Computed values

At the r2SCAN+rVV10 level, a surface Si atom (bonded to 3 Si, and to N of the adsorbate; 0.3 Å below the adsorbate-free surface's top heavy atom) beside intact adsorbed NMe3 on Si(100)-p(2×2) (clean, buckled dimers) (coverage 0.85 × 10¹⁴ cm⁻²) shows a shortest Si-Si bond distance of 2.38 angstrom, a largest bond length d(Si–Si) of 2.42 angstrom and a d(Si–N_ads) of 1.98 angstrom.
According to PBEsol ΔSCF on r2SCAN geometries, the As_Si–C_O pair in α-quartz SiO₂ (space group P3₂21) (charge -1, atom: Si with 3 O at 1.62 to 1.66 Å and 1 C at 1.77 Å, 1.7 Å from the defect) (remark: such values missed their lab check; the frozen core may make Si's shifts 10 to 20% too large) has a Si 2p XPS chemical shift relative to the defect-free host of -2.21 eV.
According to scalar-relativistic MP2, an isolated pair of neutral O and Nb atoms (lowest electronic state found, relative to the separate atoms) (remark: not checked against measurements) has an interaction energy at a separation of 1.3 Å of -1.177 eV and an interaction energy at a separation of 1.4 Å of -5.088 eV.
According to DFT (r2SCAN), O-deficient site (V_O) with added H close to the a-Al₂O₃/a-In₃GaZn₂O₈ interface (distance from interface 1 into the amorphous Al₂O₃: 0.4 Å) (remark: one site in one model; a lower structure may be missing; the passivant doesn't stay bonded at the defect; includes a wider rearrangement of the stack; its depth differs with its charge; not checked against measurements) has an E_bind (> 0 if bound) relative to interstitial H 5.8 Å into amorphous Al₂O₃, EF at VBM (a-In₃GaZn₂O₈) of 0.19 eV, a H binding energy relative to interstitial H 5.8 Å into a-Al₂O₃, positive if bound, EF at midgap of a-In₃GaZn₂O₈ of 0.19 eV and an energy to release H to an interstitial site 5.8 Å into amorphous Al₂O₃, Fermi level at the CBM of amorphous In₃GaZn₂O₈ of 0.19 eV.
According to PBEsol ΔSCF on r2SCAN+rVV10 geometries, a C atom (in C13H17HfO; bonded to 3 H and O) of reacted Hf(MeCp)2Me(OMe) (split into C13H17HfO (on Ru) and CH3 (on Ru)) on adsorbate-free Ru (0001) facet (coverage 0.63 × 10¹⁴ cm⁻²) (remark: not checked against measurements; other products may be lower) has a core-level C 1s binding-energy shift (relative to C bonded to 3 H and O in gaseous Hf(MeCp)2Me(OMe), after adding the adsorbate-free surface's work function) of -0.49 eV.
According to DD-RSH-CAM, Nb_Hf in CdI2-type HfS₂ (remark: less sure for a partly filled d or f shell; this method missed its lab check) has an E(0/+) - E_VBM of 1.09 eV, an E_CBM - E(0/+) of 0.95 eV, an E(-/0) - E_VBM of 1.53 eV and an E_CBM - E(-/0) of 0.52 eV.
At the DFT (r2SCAN) level, a twofold-coordinated N with a dangling bond (bonded to two Si) near the Si₂N₂O/Si(001) interface (distance from interface 1 into the amorphous Si₂N₂O: 4.6 Å) (remark: one site in one model; shallow levels aren't counted) shows an equilibrium charge state for any Fermi level position in the Si gap of -1 e.
At the ωB97X-D3(BJ) level, the gas-phase protolysis BBr3 + HCOOH → BBr2OCHO + HBr shows a change in entropy from reactants to products at 298 K and 1 bar of -4.4 J/(mol K) and a ΔZPE_rxn of -11.1 kJ mol⁻¹.
At the HSE06 band edges on the r2SCAN+rVV10 line-up level, a wurtzite-phase AlN(0001) layer between two platinum (001) contacts held at the same potential (ferroelectric: 8 cation layers, single domain, electrodes: FCC Pt strained to the ferroelectric, interfaces: abrupt) (remark: this method missed its lab check) shows a Φn (P pointing away from the interface) of 3.54 eV, an electron Schottky barrier height with polarization pointing toward the interface of 3.71 eV, a p-type SBH (polarization away from the interface) of 2.14 eV and a φBp at the interface where P points from the film into the electrode of 1.96 eV.
At the r2SCAN+rVV10 level, EtSH adsorbed on bare β-Mo2N(001) (0.69 intact molecules per nm²) (remark: the surface is metastable, as it has a lower form; at best metastable, as a reacted form is lower in r2SCAN+rVV10) shows a net Bader charge of the adsorbate of -0.05 e and an adsorption-induced work function change of -0.55 eV.
According to ωB97M-V/SMD//B3LYP-D4, the cleavage of the Ge–Si bond by aqueous OH⁻ in the Ge(OH)₂F-SiH₃ cluster model of SiGe (3 added explicit waters, c(etchant) = 1 mol/L, associative path instead of the lowest path located) (remark: this method missed its lab check; ωB97M-V's barriers for Ge and SiGe are far above those from measured etch rates) has a maximum Gibbs energy rise from the reactants or any minimum to a later transition state at 25 °C of 118.2 kJ mol⁻¹.
At the PBEsol on rescaled r2SCAN geometries (VASP) level, O occupying an interstitial site at a (111) extrinsic fault in Ge (space group Fd-3m) (in the q = 0 charge state) (remark: not checked against measurements) shows an energy of segregation to the preferred site within or next to the fault (negative when segregation is favored) of -0.078 eV.